DFT results

According to r2SCAN+rVV10, Zr(NMe2)4 adsorbed on amorphous SiO2 with 4.1 Si-CH3 per nm² (associative (non-dissociative) adsorption at 0.69 nm⁻²) (remark: one small patch, and a learned potential made the glass) has an energy cost of deforming the surface to its adsorbed geometry of 0.01 eV, an E_def(adsorbate) of 0.03 eV, an adsorbate-surface interaction energy relative to the deformed fragments of -0.85 eV and a ΔE_c,nl on adsorption (nonlocal dispersion term) of -0.58 eV.
At the r2SCAN+rVV10 level, MeCN adsorbed on hydroxylated α-Al2O3(0001), with 15.3 bridging OH per nm² (associative (non-dissociative) adsorption at 0.73 nm⁻²) shows an energy cost of deforming the surface to its adsorbed geometry of 0.27 eV, an E_def(adsorbate) of 0.01 eV, an adsorbate-surface interaction energy relative to the deformed fragments of -0.80 eV, a ΔE_c,nl on adsorption (nonlocal dispersion term) of -0.19 eV, an adsorption ΔZPE of 0.03 eV and a highest normal-mode wavenumber of the adsorbate in the harmonic approximation of 3111 cm-1.